Calculations on Pt in Fm-3m (sheared along [100] on (001), cell otherwise free to relax) with RPBE (remark: the same calculation in r2SCAN missed its lab check; sensitive to the electronic smearing) yield an ideal shear strength (first peak of the true stress) of 1.68 GPa.

With r²SCAN, we obtain for Si in Fd-3m (relaxed (111)[11-2] shear, constant hydrostatic P = 4 GPa, stress and strain measured from the pressurized state) (remark: not checked against measurements) an ideal shear strength (first peak of the true stress) of 8.54 GPa and an engineering shear strain at the peak stress of 31.5 %.

Calculations on W in Im-3m (sheared along [100] on (001), cell otherwise free to relax) with RPBE (remark: the same calculation in r2SCAN missed its lab check) yield an ideal shear strength (first peak of the true stress) of 26.9 GPa.

Calculations on GaN in P63mc (wurtzite, (10-10)[-12-10] shear, all other stress components relaxed) with HSE06 on r2SCAN geometries (remark: the same calculation in r2SCAN missed its lab check) yield an ideal shear strength (estimated at r2SCAN's peak strain) of 21.0 GPa.

With GGA-PBEsol, we obtain for ordered Si-for-Ge substitution (1 per 2 Ge sites) in Ge in Fd-3m (cell formula GeSi, SG F-43m, charge 0, shear plane (111), shear direction [11-2], other σ_ij = 0) (remark: not checked against measurements; earlier instabilities weren't tested) an ideal shear strength (first peak of the true stress) of 5.96 GPa, an engineering shear strain at the peak stress of 29.8 % and a change in the ideal shear strength from the pure host's of 26.0 %.

Calculations on SiC in P63mc (4H phase, sheared along [-1-123] on (11-22), remaining stresses zero) with RPBE (remark: the same calculation in r2SCAN missed its lab check) yield an ideal shear strength (first peak of the true stress) of 30.8 GPa.

With RPBE, we obtain for ordered Zn-for-Ga substitution (1 per 8 Ga sites) in GaAs in F-43m (cell formula Ga7ZnAs8, SG F-43m, charge 0, shear plane (111), shear direction [11-2], other σ_ij = 0) (remark: not checked against measurements; earlier instabilities weren't tested) an ideal shear strength (first peak of the true stress) of 5.05 GPa, an engineering shear strain at the peak stress of 35 % and a change in the ideal shear strength from the pure host's of -4.7 %.

Calculations on Ir in Fm-3m (sheared along [-1-12] on (111), cell otherwise free to relax) with r²SCAN (remark: this method missed its lab check; in r2SCAN an instability sets in before the peak) yield an ideal shear strength (first peak of the true stress) of 30.5 GPa and a ratio of the ideal strength to the shear modulus of 0.143.